Computed values

Mo(110)-(2×1)-O surface, 0.5 ML O in threefold hollows, band of the scissor of NH2 bonded to Mo and N (one mode per cell) at the reacting site after the step N2H4 → NHNH2* + H* (N2H4 dissociates at a bond to H), 1.1 nm² cell | GGA-PBEsol (remark: such values missed their lab check in r2SCAN+rVV10; the product may have lower forms) | harmonic frequency 1536 cm⁻¹
amorphous InGaZnO$_4$ capped with amorphous SiO$_2$, O atom (bonded to 1 Zn at 1.99 Å and 2 In at 2.04 Å; 3.5 Å from the defect's centre; 1.2 Å into the amorphous InGaZnO4 from the interface) at an O vacancy with added H (charge +1; 1.3 Å into the amorphous SiO2 from the interface) in a stack | r2SCAN ΔSCF on HSE06 geometries (remark: atoms' shifts narrowly missed their lab check; one small model of the interface; includes a wider rearrangement of the stack; atoms move off their sites; the passivant doesn't stay bonded at the defect; a lower structure may be missing) | O 1s XPS peak shift toward higher binding energy from the average position inside the amorphous InGaZnO$_4$ before the defect is introduced -0.06 eV
monoclinic HfO2(010) between TiN(001) electrodes, O atom (bonded to 4 Hf at 2.09 to 2.48 Å; 2.5 Å from the defect's centre; 4.2 Å into the monoclinic HfO2(010) from the electrode's outer plane) at an O vacancy (4.4 Å into the monoclinic HfO2(010) from the electrode's outer plane) in a stack | PBEsol ΔSCF on r2SCAN geometries (remark: atoms' shifts narrowly missed their lab check; one small model of the interface; the stack has a lower, rebuilt form; the oxide's binding energies are probably too high) | O 1s CEBE (zero at E$_F$, scale calibrated to one measured line) 531.60 eV
aqueous cleavage of the Si-H bond of Si(OSiH3)(SiH3)2-H (a cluster model of silicon's native oxide) by acid hydrolysis with H3O⁺, 3 further explicit waters, etchant at 1 mol/L, direct path with no adduct | PBE0-D3(BJ)/SMD//B3LYP-D4 (remark: this method missed its lab check; probably too high, as the hydronium must stay beside the bond) | Gibbs free energy of association of the separated reactants into the reactant complex at 25 °C 37.4 kJ mol⁻¹ | free energy of the product complex with respect to the isolated reactants at 25 °C -20.1 kJ mol⁻¹
CHCHCH adsorbed on Si-terminated NiSi2(111) precovered with 15.6 Si per nm², 1.15 nm² cell | rev-vdW-DF2 (remark: the surface itself rearranges; the layer rearranges into a lower form than its reference) | net charge of the adsorbed species by Bader analysis -1.82 e | adsorption-induced work function change -0.57 eV | maximum harmonic vibrational wavenumber of the adsorbate 3071 cm⁻¹
4H-SiC (P63mc), interstitial Rh, 4H polytype, charge +1, spin 1, about C3v symmetry, nucleus: C with 4 Si at 1.87 to 1.99 Å and 1 Rh at 2.32 Å, 2.32 Å from the atom with the most spin, mean of 3 alike | HSE06 hybrid DFT (remark: the ground state is unsure) | smallest-magnitude principal value of the ¹³C hyperfine tensor 23.6 MHz | principal ¹³C hyperfine coupling constant of intermediate magnitude 23.9 MHz | largest-magnitude principal component of the carbon-13 HFC tensor 37.8 MHz | core spin-polarisation contribution to the ¹³C Fermi contact term -3.81 MHz
bare NiAl(110), ordered monolayer of the carboxylic acid C19H38O2 (R-COOH → RCOO* + ½ H2, R = octadecyl) | r2SCAN+rVV10 on rev-vdW-DF2 geometries (remark: this kind of calculation missed its lab check) | grafting density that minimizes the energy per molecule (candidates 3.46 and 4.33) 4.33 molecules/nm²
the aqueous cleavage of the Si-C bond of Si(CH3)(OH)2-CH3 (a cluster model of a low-k organosilicate) by OH⁻, 3 further explicit waters, etchant at 1 mol/L, associative path | PBE0-D3(BJ)/SMD//B3LYP-D4 (remark: this method missed its lab check; the change with temperature is unreliable; B3LYP-D4 and ωB97M-V disagree, so the saddle may be misplaced) | log10 of the reaction rate per bond in 1/s from the Eyring equation at 80 °C with 1 M etchant -9.1
BP (F-43m) with Se replacing 1.56% of the P atoms (6.7×10²⁰ cm⁻³), periodic array of neutral dopants, at the undoped r2SCAN lattice, no spin-orbit coupling | r2SCAN meta-GGA (remark: the same calculation in HSE06 missed its lab check) | theoretical E$_g$(charged) − E$_g$(neutral) for the undoped host with as many extra electrons in jellium -0.005 eV | optical effective mass of the undoped host with the same number of electrons added in a jellium background 0.376 m₀ | bare plasma energy of the jellium-doped host at the same electron density 1.57 eV
NH$_2$O⁻ attack on the Si-B bond of the SiH$_2$(OH)-BH$_3$⁻ cluster, a model of B-doped Si, in water, 3 further explicit waters, etchant at 1 mol/L, direct path with no adduct | ωB97M-V/C-PCM//B3LYP-D4 (remark: this method missed its lab check; continuum solvation is poor at so high a charge) | activation free energy at 25 °C (largest rise from the reactants or any earlier minimum) 131.2 kJ mol⁻¹ | log10 of the reaction rate per bond in 1/s from the Eyring equation at 25 °C with 1 M etchant -10.2
amorphous InGaO_x (In/Ga = 1/1), O atom (neighbours Ga at 1.85 Å (which has 5 O), Ga at 1.97 Å (4 O), In at 2.17 Å (5 O), In at 2.54 Å (6 O); 2.48 Å from the defect) at an O vacancy holding two H (charge 0; as two H on metals; the missing O was bonded to 2 In and 2 Ga; nearest metals Ga at 2.2 Å, Ga at 2.2 Å, In at 2.3 Å, In at 2.8 Å and In at 3.4 Å) | HSE06 on r2SCAN geometries (remark: such values missed their lab check; a learned potential made the glass; the sign means little, as η is near 1) | NQCC C_Q for ¹⁷O -1.98 MHz | asymmetry parameter of the nuclear quadrupole interaction 0.96
Janus monolayer of SnS-type PbGeTe$_2$ with the GeTe half above and the PbTe half below, in a form with no polar shift, on the polar form's lattice | GGA-PBEsol (remark: not checked against measurements) | energy referenced to the polar state 57.13 meV per 4-atom cell
TiO$_2$ (P4$_2$/mnm), rutile-type structure, in tension along [110], other stresses relaxed | r2SCAN meta-GGA (remark: past the first instability in r2SCAN) | ε$_{trans}$ (⊥ load, ⊥ [001]) at ε$_{axial}$ = +13.8% 1.5 % | ε$_{trans}$ (⊥ load, ⊥ [001]) at ε$_{axial}$ = +15% 1.7 % | ε$_{trans}$ (⊥ load, ⊥ [001]) at ε$_{axial}$ = +17.5% 2.0 % | ε$_{trans}$ (⊥ load, ⊥ [001]) at ε$_{axial}$ = +20% 2.2 %
the reaction CH3OH* → CH3O* + H* on Sc/Si-terminated ScSi(010) (axes c < a < b) | harmonic transition-state theory on r2SCAN+rVV10//rev-vdW-DF2 (remark: the same calculation in rev-vdW-DF2 missed its lab check on barriers) | log₁₀ of the forward rate constant k$_f$ (s⁻¹) at 200 °C 9.6 | log₁₀ of the forward rate constant k$_f$ (s⁻¹) at 300 °C 10.1 | log₁₀ of the forward rate constant k$_f$ (s⁻¹) at 400 °C 10.4 | 300 °C reverse rate constant per site at unit coverages, log10(k/s⁻¹) -2.6 | common logarithm of the reaction probability per molecule striking the surface from the gas at 300 °C 0.0
surface reaction RhCl(CO)$_2$_ads → Rh(CO)$_2$_ads + Cl_ads on Rh(111) with 15.9 × 10¹⁴ cm⁻² of preadsorbed Zn, 1.01 nm² cell | harmonic transition-state theory on optB88-vdW//rev-vdW-DF2 (remark: the same calculation in rev-vdW-DF2 missed its lab check on clean surfaces' barriers; it may split as it lands; may be too fast, as any rise to the separated fragments isn't counted) | log₁₀ of the forward rate constant k$_f$ (s⁻¹) at 200 °C 12.0 | log₁₀ of the forward rate constant k$_f$ (s⁻¹) at 300 °C 12.1 | log₁₀ of the forward rate constant k$_f$ (s⁻¹) at 400 °C 12.2
hexagonal La$_2$O$_3$ (P$\bar{3}$m1), Hf–H complex (Hf$_{\mathrm{La}}$–H$_{\mathrm{i}}$), in its lowest form at each charge | HSE06 hybrid DFT (remark: not checked against measurements) | change in defect formation energy at -1.5% volumetric strain under hydrostatic deformation, charge state 0 15 meV | change in defect formation energy at +1.5% volumetric strain under hydrostatic deformation, charge state 0 -37 meV | strain-induced shift in formation energy under -2% in-plane biaxial strain on (001), charge state q = 0 -218 meV | strain-induced shift in formation energy under +2% in-plane biaxial strain on (001), charge state q = 0 113 meV | change in defect formation energy at -1% strain under uniaxial stress along [100] for charge state 0, most favorable orientation -39 meV | change in defect formation energy at +1% strain under uniaxial stress along [100] for charge state 0, most favorable orientation -22 meV